Simulation summary

Formula  Symmetry  Case  Functional  Energy relative to the ordered P$\bar{6}$m2 structure [meV/atom]
LaIBr  P-3m1  P-3m1 order with 25% unlike pairs  PBE+D3(BJ)  -1.690